Simulation summary

When Co4PdRu3 [P-6m2] is calculated with PBEsol+DMFT (remark: not the ground state), the largest long-lived d-shell local moment in the paramagnetic state is 0.770 μB, the maximum short-time (τ = 0) d-shell moment is 1.652 μB and the quasiparticle mass renormalization is 1.933.